First-principles data

monoclinic Sr-Pt-Zn compound Sr2PtZn(010) (P2_1/m), t_film = 6.6 Å; PBEsol; N(E) within ~0.2 eV of EF 0.505 states/eV per atom
cubic Sr-Ca-Au-Ag compound SrCaAuAg (F-43m); PBEsol; N(E) within ~0.2 eV of EF 0.685 states/eV per atom; ⟨vF⟩ 6.284 10⁵ m/s; Hill shear modulus 17.81 GPa; polycrystalline Young's modulus (Hill) 47.08 GPa; C11 65.36 GPa; C12 33.25 GPa
tetragonal Zr2PdH2 (zirconium palladium hydride) (I4/mmm), (100) facet, t_film = 6.3 Å; r2SCAN; N(E) within ~0.2 eV of EF 0.654 states/eV per atom
Ti-Fe-Ni compound Ti4FeNi, (110)-oriented film, t ≈ 8 Å, outermost Fe atoms replaced with Cu; HSE06; N(E) within ~0.2 eV of EF 0.581 states/eV per atom
tetragonal La-Zn compound La8Zn(110) (I4/mmm), t_film = 15.1 Å; r2SCAN+SOC (remark: doubtful); N(E) within ~0.2 eV of EF 1.305 states/eV per atom
tetragonal Fe-Ir compound Fe5Ir4(100) (I4/mmm), t_film = 7.8 Å; optPBE-vdW; N(E) within ~0.2 eV of EF 1.563 states/eV per atom; near-EF spin polarization -17.93 %; largest atomic spin magnetic moment 2.937 Bohr magnetons
orthorhombic Ni-In-Sn compound Ni2InSn2(100) (Pmmn), t_film = 6.6 Å; HSE06; N(E) within ~0.2 eV of EF 0.350 states/eV per atom
trigonal V-Mo-Cr compound V3Mo2Cr4(10-10) (P-3m1), t_film = 3.6 Å; N12; N(E) within ~0.2 eV of EF 1.278 states/eV per atom
tetragonal La-Ag-Al compound LaAg3Al(100) (I4mm), t_film = 8.6 Å; HSE06 (remark: doubtful); N(E) within ~0.2 eV of EF 0.448 states/eV per atom
monoclinic Sr-Au-Cu compound Sr3Au4Cu2(001) (C2/m), t_film = 8.4 Å; HSE12s (remark: doubtful); N(E) within ~0.2 eV of EF 0.330 states/eV per atom
Sc2RhZn (Fm-3m), (110) surface, 9.2 Å film; PBEsol; N(E) within ~0.2 eV of EF 0.880 states/eV per atom
trigonal La-Co-Pd compound La6Co2Pd(11-20) (P-31m), t_film = 13.9 Å; PBEsol; N(E) within ~0.2 eV of EF 1.170 states/eV per atom